DFT results

## NTa, (11-20) film, approx. thickness 7 Å, Nb instead of the outermost Ta
DFT (LDA) results
mean nearest-neighbour distance: 2.123 Å
thickness between the outermost atoms: 5.678 Å
nearest-neighbour distance from a substitution site to the rest of the slab: 2.044 Å

## SiTi$_{2}$Zn(110) surface [Pmmm], 4.5 Å thick film
DFT-PBE results
mean nearest-neighbour distance: 2.638 Å
slab thickness between the outermost nuclei: 2.949 Å
min. internuclear distance: 2.554 Å

## Ge4S2SeTe [Cm], sheet, 1 layer
rev-vdW-DF2 results
mean nearest-neighbour distance: 2.506 Å
thickness between the outermost atoms: 8.268 Å
cell parameter a: 7.768 Å
b-axis length: 8.908 Å

## BrMoTe$_{4}$ [P-1], sheet, 1-layer slab
r2SCAN+rVV10 results
mean nearest-neighbour distance: 2.758 Å
thickness between the outermost atoms: 4.584 Å
cell parameter a: 6.833 Å
b-axis length: 15.90 Å

## HfSe$_{2}$TaTe$_{2}$ [Pm], sheet, number of layers: 2
PBE+D3(BJ) results
mean nearest-neighbour distance: 2.682 Å
thickness between the outermost atoms: 9.882 Å
avg. interlayer spacing: 6.395 Å

## HfSSe [P2$_{1}$/m], sheet, number of layers: 2
PBE+D3(BJ) results
mean nearest-neighbour distance: 2.579 Å
thickness between the outermost atoms: 9.238 Å
avg. interlayer spacing: 6.010 Å

## CN$_{2}$Ta$_{3}$(010) surface [Amm2], 9.2 Å thick film
DFT-PBEsol results
mean nearest-neighbour distance: 2.047 Å
slab thickness between the outermost nuclei: 8.186 Å
min. internuclear distance: 1.981 Å

## NbO$_{4}$W, (010) film, film thickness ca. 11 Å, Miller indices {110} in the underlying tetragonal lattice, S substitution at the outermost O positions
DFT-PBE results
mean nearest-neighbour distance: 2.026 Å
thickness between the outermost atoms: 11.04 Å
nearest-neighbour distance from a substitution site to the rest of the slab: 2.300 Å

## O$_{3}$SiZn(001) surface [C2/m], 16.6 Å thick film
DFT-PBEsol results
mean nearest-neighbour distance: 1.768 Å
slab thickness between the outermost nuclei: 15.25 Å
min. internuclear distance: 1.655 Å

## MgCuAl2 [Cmcm], (001) surface, 14.2 Å film
DFT-PBEsol results
mean nearest-neighbour distance: 2.529 Å
slab thickness between the outermost nuclei: 13.40 Å
min. internuclear distance: 2.463 Å

## YSc2InN4 [I4/mmm], (100) surface, 7.0 Å film
DFT-PBEsol results
mean nearest-neighbour distance: 2.250 Å
slab thickness between the outermost nuclei: 4.719 Å
min. internuclear distance: 2.195 Å

## MoSe$_{4}$Ta [Pmmn], sheet, number of layers: 3
PBE+D3(BJ) results
mean nearest-neighbour distance: 2.554 Å
thickness between the outermost atoms: 15.99 Å
avg. interlayer spacing: 6.302 Å

## Mg4S3Te [P3m1], (11-20) surface, 10.4 Å film
DFT-PBEsol results
mean nearest-neighbour distance: 2.443 Å
slab thickness between the outermost nuclei: 9.605 Å
min. internuclear distance: 2.344 Å

## InN(110) surface [F-43m], 16.1 Å thick film
DFT-r2SCAN results
mean nearest-neighbour distance: 2.139 Å
slab thickness between the outermost nuclei: 14.24 Å
min. internuclear distance: 2.063 Å

## C$_{2}$TiV(10-10) surface [R-3m], 5.2 Å thick film
DFT-PBE results
mean nearest-neighbour distance: 1.935 Å
slab thickness between the outermost nuclei: 4.185 Å
min. internuclear distance: 1.844 Å

## NbP$_{2}$(100) surface [C2/m], 3.9 Å thick film
DFT-r2SCAN results
mean nearest-neighbour distance: 2.298 Å
slab thickness between the outermost nuclei: 2.027 Å
min. internuclear distance: 2.010 Å

## AsLi$_{3}$(111) surface [Pm-3m], 4.5 Å thick film
DFT-PBEsol results
mean nearest-neighbour distance: 2.640 Å
slab thickness between the outermost nuclei: 2.227 Å
min. internuclear distance: 2.640 Å

## ordered InP$_{0.8}$As$_{0.2}$(100) surface [I-4m2], 4.2 Å thick film
DFT-PBE results
mean nearest-neighbour distance: 2.526 Å
slab thickness between the outermost nuclei: 3.149 Å
min. internuclear distance: 2.507 Å

## ordered Mo$_{0.25}$W$_{0.75}$S$_{2}$, sheet
DFT-PBE results
mean nearest-neighbour distance: 2.417 Å
thickness between the outermost atoms: 3.140 Å
cell parameter a: 6.372 Å
average bond length from W to its 6 closest atoms: 2.418 Å
average bond length from Mo to its 6 closest atoms: 2.419 Å

## Mn2Al5 [P4/mbm], (100) surface, 13.2 Å film
DFT-PBE results
mean nearest-neighbour distance: 2.598 Å
slab thickness between the outermost nuclei: 12.61 Å
min. internuclear distance: 2.538 Å

## As$_{4}$Li$_{4}$NiPd(100) surface [C2/m], 18.9 Å thick film
DFT-PBEsol results
mean nearest-neighbour distance: 2.515 Å
slab thickness between the outermost nuclei: 17.10 Å
min. internuclear distance: 2.371 Å

## HfTiS4 [P2/m], sheet, 1 layer
PBE+D3(BJ) results
mean nearest-neighbour distance: 2.455 Å
thickness between the outermost atoms: 2.919 Å
cell parameter a: 3.503 Å
b-axis length: 6.057 Å

## α-quartz GeO2 [P3221], (0001) surface, 5.7 Å film
DFT-PBEsol results
mean nearest-neighbour distance: 1.721 Å
slab thickness between the outermost nuclei: 4.821 Å
min. internuclear distance: 1.656 Å

## In [Im-3m], (110) surface, 16.2 Å film
DFT-PBE results
mean nearest-neighbour distance: 3.285 Å
slab thickness between the outermost nuclei: 13.50 Å
min. internuclear distance: 3.284 Å